Simulation summary

iron platinum (FePt) (P4/mmm, tetragonal), brittle cleavage parallel to the (001) crystallographic plane, L1_0 phase, Fe/Pt terminations, interlayer spacing of 1.86 Å at the cleavage plane
functional: DFT-PBEsol
largest atomic magnetic moment (at a rigid opening of 0.15 Å): 2.90 μB
largest atomic magnetic moment (at a rigid opening of 0.3 Å): 2.94 μB
largest atomic magnetic moment (at a rigid opening of 0.45 Å): 2.96 μB
largest atomic magnetic moment (at a rigid opening of 0.6 Å): 2.98 μB
largest atomic magnetic moment (at a rigid opening of 0.8 Å): 3.00 μB
largest atomic magnetic moment (at a rigid opening of 1.05 Å): 3.01 μB

molybdenum disilicide (MoSi2) (I4/mmm, tetragonal), cleavage fracture on a (001) plane decorated with Mn_Mo substitutional defects, C11b-type structure, Mn coverage 2.44 nm⁻² (1 per 4 in-plane primitive cells), neutral supercell, cut across a 1.33 Å interplanar gap, both faces Si-terminated
functional: DFT-r2SCAN
largest atomic magnetic moment (at a rigid opening of 2.2 Å): 2.75 μB
largest atomic magnetic moment (rigidly separated, far apart): 2.82 μB